Calculated properties

## BaNi2Sn2 (No. 129)
r²SCAN results
Im ε_inter at ħω = 3 eV: 6.9
Im ε_inter at ħω = 5 eV: 6.0